Ag₂CdSiSe₂S₂ [C2] was studied in r2SCAN meta-GGA, where its density ρ equals 5.03 g cm⁻³, its energy above the convex hull of competing phases equals 33 meV atom⁻¹ and its E_coh equals 3.30 eV per atom.
Within r2SCAN meta-GGA, FePtAl [P63/mmc] is found to have a density ρ of 10.93 g cm⁻³, an energy above the convex hull of competing phases of 143 meV atom⁻¹, an E_coh of 5.24 eV per atom and a N(EF) of 0.47 per eV per atom.
Within r2SCAN meta-GGA, ZnGa₂Se₂S₂ [P4̄2₁m] is found to have a density ρ of 4.52 g cm⁻³, an energy above the convex hull of competing phases of 17 meV atom⁻¹ and an E_coh of 3.40 eV per atom.
Within r2SCAN meta-GGA, K₂LiLuH₆ [Fm3̄m] is found to have a density ρ of 2.97 g cm⁻³, an energy above the convex hull of competing phases of 99 meV atom⁻¹ and an E_coh of 2.55 eV per atom.
MnFe₂Al₂ [Cmmm] was studied in r2SCAN meta-GGA, where its density ρ equals 5.60 g cm⁻³, its energy above the convex hull of competing phases equals 59 meV atom⁻¹, its E_coh equals 4.16 eV per atom and its N(EF) equals 0.45 per eV per atom.
CaBiMn2GaO8 [P21/m] was studied in r2SCAN+rVV10, where its density ρ equals 5.96 g cm⁻³, its energy above the convex hull of competing phases equals 35 meV atom⁻¹ and its E_coh equals 5.06 eV per atom.
Within r2SCAN meta-GGA, Hf₆Zr₄SnO₂₁ [P1̄] is found to have a density ρ of 8.13 g cm⁻³, an energy above the convex hull of competing phases of 34 meV atom⁻¹ and an E_coh of 7.47 eV per atom.
ScMgHf₁₄C₈N₈ [Pm] was studied in r2SCAN meta-GGA, where its density ρ equals 12.01 g cm⁻³, its E_coh equals 7.59 eV per atom and its N(EF) equals 0.153 per eV per atom.
Ra3SnO [Pm-3m] was studied in r2SCAN+rVV10, where its density ρ equals 7.63 g cm⁻³, its energy above the convex hull of competing phases equals -45 meV atom⁻¹, its E_coh equals 3.74 eV per atom and its N(EF) equals 0.02 per eV per atom.
Within r2SCAN meta-GGA, MgZnBe₂Te₄ [P2/m] is found to have a density ρ of 5.05 g cm⁻³, an energy above the convex hull of competing phases of 140 meV atom⁻¹ and an E_coh of 2.98 eV per atom.
Within r2SCAN+rVV10, defect chalcopyrite ZnGa₂Te₄ is found to have a density ρ of 5.64 g cm⁻³ and an E_coh of 2.98 eV per atom. In the lab, it shows a density of 5.67 g/cm³ (defect chalcopyrite, structure uncertain).
Within r2SCAN meta-GGA, Sr21Sm2O24 [P2/m] is found to have a density ρ of 5.15 g cm⁻³ and an energy above the convex hull of competing phases of 21 meV atom⁻¹.
SrGd₇Sc₈HO₁₅ [Cm] was studied in HSE06 hybrid DFT, where its density ρ equals 5.27 g cm⁻³.
CaLaScHfO₆ [P2₁] was studied in r2SCAN meta-GGA, where its density ρ equals 6.33 g cm⁻³, its energy above the convex hull of competing phases equals 5 meV atom⁻¹ and its E_coh equals 7.08 eV per atom.
Ti₃Cu₃O [Fd3̄m] was studied in r2SCAN meta-GGA, where its density ρ equals 6.68 g cm⁻³, its energy above the convex hull of competing phases equals 5 meV atom⁻¹, its E_coh equals 5.00 eV per atom and its N(EF) equals 0.61 per eV per atom.
L12 PaIr₃ was studied in r2SCAN meta-GGA, where its density ρ equals 20.00 g cm⁻³, its energy above the convex hull of competing phases equals -222 meV atom⁻¹, its E_coh equals 7.83 eV per atom and its N(EF) equals 0.42 per eV per atom.
Within r2SCAN+rVV10, Nd₅Zn₄Cl₂ [I4/mmm] is found to have a density ρ of 6.66 g cm⁻³, an energy above the convex hull of competing phases of 63 meV atom⁻¹ and a N(EF) of 0.72 per eV per atom.
Within r2SCAN meta-GGA, Ta28Sb5Se4 [P-42m] is found to have a density ρ of 13.05 g cm⁻³, an energy above the convex hull of competing phases of 103 meV atom⁻¹, an E_coh of 6.81 eV per atom and a N(EF) of 0.73 per eV per atom.
CrTi₂O₆ [P4₂/mnm] was studied in r2SCAN meta-GGA, where its density ρ equals 4.46 g cm⁻³, its energy above the convex hull of competing phases equals 58 meV atom⁻¹ and its E_coh equals 6.21 eV per atom.
Na₂AgAl₁₃Te₂₀ [P1] was studied in r2SCAN meta-GGA, where its density ρ equals 4.35 g cm⁻³, its energy above the convex hull of competing phases equals 19 meV atom⁻¹ and its E_coh equals 3.30 eV per atom.
Within r2SCAN meta-GGA, gupeiite (Fe₃Si) is found to have a density ρ of 7.34 g cm⁻³, an energy above the convex hull of competing phases of 15 meV atom⁻¹, an E_coh of 4.87 eV per atom and a N(EF) of 0.69 per eV per atom. As measured, Fe3Si (Fm-3m) has a density of 7.191 g/cm³ (single crystal, 293 K).
ThHfO₄ [P2/c] was studied in r2SCAN meta-GGA, where its density ρ equals 9.68 g cm⁻³, its energy above the convex hull of competing phases equals 45 meV atom⁻¹ and its E_coh equals 7.90 eV per atom.
Within r2SCAN+rVV10, KAlTeSe [C2/c] is found to have a density ρ of 3.59 g cm⁻³, an energy above the convex hull of competing phases of 2 meV atom⁻¹ and an E_coh of 3.61 eV per atom.
Zn₅O₄F₂ [Cm] was studied in r2SCAN meta-GGA, where its density ρ equals 4.92 g cm⁻³, its energy above the convex hull of competing phases equals 122 meV atom⁻¹ and its E_coh equals 3.64 eV per atom.
Mg₂RhAgSb₂ [P4̄m2] was studied in r2SCAN+rVV10, where its density ρ equals 6.59 g cm⁻³, its energy above the convex hull of competing phases equals 37 meV atom⁻¹, its E_coh equals 3.45 eV per atom and its N(EF) equals 0.38 per eV per atom.
Sr₂CuGaO₃S [P4/nmm] was studied in r2SCAN meta-GGA, where its density ρ equals 5.51 g cm⁻³, its energy above the convex hull of competing phases equals 15 meV atom⁻¹ and its E_coh equals 4.94 eV per atom.
Within r2SCAN meta-GGA, Ag₅Al [P6̄2m] is found to have a density ρ of 9.31 g cm⁻³, an energy above the convex hull of competing phases of 24 meV atom⁻¹, an E_coh of 3.02 eV per atom and a N(EF) of 0.23 per eV per atom.
Bi₂S₃ [P2₁/c] was studied in r2SCAN+rVV10, where its density ρ equals 6.68 g cm⁻³, its energy above the convex hull of competing phases equals 98 meV atom⁻¹ and its E_coh equals 3.22 eV per atom. Measurements on Bi2S3 (Pnma) find a cohesive energy of 2.89 eV per atom (heats of formation). Measurements on Bi2S3 (orthorhombic, Pnma) find a density of 6.81 g/cm³.
CdIn₃GeN₅ [P2₁] was studied in r2SCAN meta-GGA, where its density ρ equals 6.82 g cm⁻³, its energy above the convex hull of competing phases equals 20 meV atom⁻¹ and its E_coh equals 3.69 eV per atom.
BaNi₂P₄ [Cccm] was studied in DFT (PBEsol), where its density ρ equals 5.26 g cm⁻³, its energy above the convex hull of competing phases equals 16 meV atom⁻¹ and its N(EF) equals 0.38 per eV per atom.
Within r2SCAN0, BaZn₆Pd₇F₄₂ [R3̄] is found to have a density ρ of 4.92 g cm⁻³ and an energy above the convex hull of competing phases of 33 meV atom⁻¹.
Cs₄Nb₄Mo₃O₁₄ [P6̄] was studied in r2SCAN meta-GGA, where its density ρ equals 6.17 g cm⁻³, its energy above the convex hull of competing phases equals 62 meV atom⁻¹ and its E_coh equals 5.77 eV per atom.